Simulation summary

formula & case & method & calculated VBM–CBM gap [eV] & observed \\
\hline
B1 rubidium bromide & after r2SCAN+rVV10 structural relaxation & G₀W₀@HSE06 & 7.6 & band gap = 7.4 eV (rocksalt) \\